Calculations on neutral sulfur on the selenium site (S_Se) in a sheet of Pt₂S₃Se (36-atom supercell) with DFT (PBEsol) yield a calculated largest eigenvalue gap in the neighborhood of the Fermi level of 1.578 eV and a calculated HOMO-LUMO energy gap ΔEHL of 1.578 eV.
Calculations on arsenic at the sulfur position (As_S) (site 3 of 3) in hafnium platinum sulfide (Hf₂PtS₆) (P3̄m1, no. 164) (site fraction 1/24) with HSE06+D3(BJ) (remark: doubtful) yield a calculated largest eigenvalue gap in the neighborhood of the Fermi level of 0.802 eV.
Calculations on a neutral iodine vacancy defect (Vac_I) (next to 1 Cs, 3 In and 2 Tl) in cesium thallium indium iodide (CsTlIn₂I₄) (P2/m, no. 10) (32-atom supercell) with WC yield a calculated largest eigenvalue gap in the neighborhood of the Fermi level of 1.326 eV and a calculated HOMO-LUMO energy gap ΔEHL of 0.091 eV.
With HSE06 hybrid DFT, we obtain for Zn substituting for Cd (site 2 of 3) in Cd3PCl3 (Pm) (1 in 12) a calculated largest eigenvalue gap in the neighborhood of the Fermi level of 2.045 eV and a calculated HOMO-LUMO energy gap ΔEHL of 2.045 eV. As measured, undoped Cd3PCl3 (phase not stated) has an optical gap of 2.7 eV (UV-visible absorption).
With PBE0-1/3, we obtain for Sn substituting for Ta in LaTaO4 (Cmc21) (1 in 4) (remark: doubtful) a calculated largest eigenvalue gap in the neighborhood of the Fermi level of 3.991 eV.
With HSE06 hybrid DFT, we obtain for Zn2SiF8 (C2/m) a calculated largest eigenvalue gap in the neighborhood of the Fermi level of 7.101 eV and a calculated HOMO-LUMO energy gap ΔEHL of 7.101 eV.
With HSE06 hybrid DFT, we obtain for indium at the gallium position (In_Ga) in strontium gallium phosphide (Sr₃Ga₂P₄) (C2/c, no. 15) (site fraction 1/8) a calculated largest eigenvalue gap in the neighborhood of the Fermi level of 1.776 eV and a calculated HOMO-LUMO energy gap ΔEHL of 1.776 eV.
With SCAN+rVV10, we obtain for lutetium at the lanthanum position (Lu_La) in 3R-CuLaO₂ (site fraction 1/8) a calculated largest eigenvalue gap in the neighborhood of the Fermi level of 2.672 eV and a calculated HOMO-LUMO energy gap ΔEHL of 2.672 eV.
Calculations on a neutral vanadium vacancy defect (Va_V) in VMgSiO₅ (Cc, no. 9) (32-atom supercell) with r2SCANh yield a calculated largest eigenvalue gap in the neighborhood of the Fermi level of 1.895 eV, a calculated HOMO-LUMO energy gap ΔEHL of 1.895 eV, a net μ_spin per cell of 1 Bohr magnetons and a largest local magnetic moment (spin contribution) of 0.608 Bohr magnetons.
Calculations on sulfur at the nitrogen position (S_N) in lithium cerium nitride (Li₂CeN₂) (P3̄m1, no. 164) (site fraction 1/12) with HSE06 hybrid DFT yield a calculated largest eigenvalue gap in the neighborhood of the Fermi level of 1.806 eV, a calculated HOMO-LUMO energy gap ΔEHL of 0.000 eV, a net μ_spin per cell of 1 Bohr magnetons and a largest local magnetic moment (spin contribution) of 0.323 Bohr magnetons.
Calculations on magnesium at the gold position (Mg_Au) in radium gold indium oxide (Ra₂AuInO₄) (P4/mmm, no. 123) (site fraction 1/4) with HSE06 hybrid DFT (remark: doubtful: the moment doesn't fit the electron count, so bands are partly filled on this k-mesh) yield a calculated largest eigenvalue gap in the neighborhood of the Fermi level of 1.724 eV, a calculated HOMO-LUMO energy gap ΔEHL of 0.000 eV, a net μ_spin per cell of 0.750 Bohr magnetons and a largest local magnetic moment (spin contribution) of 0.043 Bohr magnetons.
Calculations on bromine at the tellurium position (Br_Te) (site 1 of 2) in Cu₂YLaO₂Te₂ (P4mm, no. 99) (site fraction 1/8) with r2SCAN meta-GGA yield a calculated largest eigenvalue gap in the neighborhood of the Fermi level of 0.953 eV and a calculated HOMO-LUMO energy gap ΔEHL of 0.000 eV.
With HSE06 hybrid DFT, we obtain for S substituting for Cl (site 2 of 2) in RbCl (R3m) (1 in 14) a calculated largest eigenvalue gap in the neighborhood of the Fermi level of 2.722 eV, a calculated HOMO-LUMO energy gap ΔEHL of 2.018 eV and a net μ_spin per cell of 1 Bohr magnetons. Measurements on undoped RbCl (NaCl structure, Fm-3m) find a band gap of 8.5 eV.
Calculations on Pb substituting for In in Rb2KInF6 (I4/m) (1 in 4) with GW (G0W0@r2SCAN) (remark: doubtful) yield a calculated largest eigenvalue gap in the neighborhood of the Fermi level of 3.559 eV.
Calculations on chlorine at the oxygen position (Cl_O) (2-fold site) in KN₂O₂SF₅ (P2₁/m, no. 11) (site fraction 1/8) with HSE06+D3(BJ) (remark: doubtful) yield a calculated largest eigenvalue gap in the neighborhood of the Fermi level of 2.360 eV.
With DSH, we obtain for calcium at the zinc position (Ca_Zn) (site 2 of 2) in 4H-zinc sulphide (P6₃mc, no. 186) (site fraction 1/16) a calculated largest eigenvalue gap in the neighborhood of the Fermi level of 3.946 eV and a calculated HOMO-LUMO energy gap ΔEHL of 3.946 eV. When undoped ZnS (4H, P63mc) is measured, the band gap is 3.85 eV.
With HSE06 hybrid DFT, we obtain for lead at the indium position (Pb_In) (site 1 of 2) in indium aluminum nitride (In₄Al₃N₇) (I4̄m2, no. 119) (dopant: Pb, 25%) a calculated largest eigenvalue gap in the neighborhood of the Fermi level of 0.458 eV and a calculated HOMO-LUMO energy gap ΔEHL of 0.000 eV.
Calculations on cotunnite-type calcium fluoride with HISS yield a calculated largest eigenvalue gap in the neighborhood of the Fermi level of 11.18 eV and a calculated HOMO-LUMO energy gap ΔEHL of 11.18 eV. Experiment gives CaF2 (Fm-3m) a band gap of 11.8 eV.
Calculations on fluorine at the chlorine position (F_Cl) in Ba₄SbTe₂Cl (I4/mmm, no. 139) (site fraction 1/5) with HISS yield a calculated largest eigenvalue gap in the neighborhood of the Fermi level of 1.454 eV and a calculated HOMO-LUMO energy gap ΔEHL of 1.454 eV.
With optB88-vdW, we obtain for yttrium at the antimony position (Y_Sb) in SnSb₂Te₄ (R3̄m, no. 166) (dopant: Y, 12.5%) a calculated largest eigenvalue gap in the neighborhood of the Fermi level of 0.551 eV and a calculated HOMO-LUMO energy gap ΔEHL of 0.551 eV.
Calculations on a neutral cesium interstitial (Csᵢ) in cesium lithium copper bromide (CsLiCu₂Br₄) (I222, no. 23) (32-atom supercell) with HSE06 hybrid DFT yield a calculated largest eigenvalue gap in the neighborhood of the Fermi level of 3.468 eV and a calculated HOMO-LUMO energy gap ΔEHL of 0.000 eV.
With HSE06 hybrid DFT, we obtain for a neutral bismuth vacancy defect (Vac_Bi) in CaMg₂PBi (P3m1, no. 156) (45-atom supercell) a calculated largest eigenvalue gap in the neighborhood of the Fermi level of 1.293 eV and a calculated HOMO-LUMO energy gap ΔEHL of 0.000 eV.
Calculations on boron at the silicon position (B_Si) in Ba₂SiO₄ (barium orthosilicate) (P2₁/m, no. 11) (site fraction 1/8) with HSE06 hybrid DFT yield a calculated largest eigenvalue gap in the neighborhood of the Fermi level of 3.600 eV, a calculated HOMO-LUMO energy gap ΔEHL of 1.889 eV, a net μ_spin per cell of 1 Bohr magnetons and a largest local magnetic moment (spin contribution) of 0.568 Bohr magnetons.
With HSE06 hybrid DFT, we obtain for bromine at the oxygen position (Br_O) (6-fold site) in cesium sodium titanium oxide (CsNaTiO₃) (Cmcm, no. 63) (site fraction 1/24) a calculated largest eigenvalue gap in the neighborhood of the Fermi level of 2.603 eV, a calculated HOMO-LUMO energy gap ΔEHL of 2.351 eV, a net μ_spin per cell of 1 Bohr magnetons and a largest local magnetic moment (spin contribution) of 0.620 Bohr magnetons.
Calculations on Pb substituting for Bi in BiTlF6 (R-3) (1 in 4) with DD-RSH-CAM (remark: doubtful) yield a calculated largest eigenvalue gap in the neighborhood of the Fermi level of 2.864 eV.
With HSE06 hybrid DFT, we obtain for magnesium arsenide (MgAs₂) (I4₁22, no. 98) a calculated largest eigenvalue gap in the neighborhood of the Fermi level of 1.512 eV and a calculated HOMO-LUMO energy gap ΔEHL of 1.512 eV.
With HSE06 hybrid DFT, we obtain for chlorine at the selenium position (Cl_Se) in cesium chromium selenide (CsCrSe₂) (R3̄m, no. 166) (site fraction 1/14) a calculated largest eigenvalue gap in the neighborhood of the Fermi level of 1.103 eV, a calculated HOMO-LUMO energy gap ΔEHL of 0.289 eV, a net μ_spin per cell of 22 Bohr magnetons and a largest local magnetic moment (spin contribution) of 3.457 Bohr magnetons.
With HISS, we obtain for Hg substituting for Zn in Cd3ZnS4 (R3m) (1 in 4) a calculated largest eigenvalue gap in the neighborhood of the Fermi level of 2.574 eV and a calculated HOMO-LUMO energy gap ΔEHL of 2.574 eV.
Calculations on gallium at the indium position (Ga_In) in Al₃InAs₂Sb₂ (Cm, no. 8) (site fraction 1/4) with r2SCAN+rVV10 yield a calculated largest eigenvalue gap in the neighborhood of the Fermi level of 0.905 eV and a calculated HOMO-LUMO energy gap ΔEHL of 0.905 eV.
Calculations on Al₆P₂AsSb₃ (P3m1, no. 156) with HSE06 hybrid DFT yield a calculated largest eigenvalue gap in the neighborhood of the Fermi level of 0.907 eV and a calculated HOMO-LUMO energy gap ΔEHL of 0.907 eV.
Calculations on a neutral nitrogen vacancy defect (Vac_N) (site 2 of 5) in Ga₂B₃N₅ (Cm, no. 8) (30-atom supercell) with DD-PBE0 yield a calculated largest eigenvalue gap in the neighborhood of the Fermi level of 1.739 eV, a calculated HOMO-LUMO energy gap ΔEHL of 1.282 eV, a net μ_spin per cell of 0.997 Bohr magnetons and a largest local magnetic moment (spin contribution) of 0.164 Bohr magnetons.
With DFT (PBEsol), we obtain for Ge substituting for Ga in In2GaP2Sb (Imm2) (1 in 5) (remark: doubtful: it relaxed to a cell whose proportions differ from the given one's by over 8%) a calculated largest eigenvalue gap in the neighborhood of the Fermi level of 0.200 eV and a calculated HOMO-LUMO energy gap ΔEHL of 0.000 eV.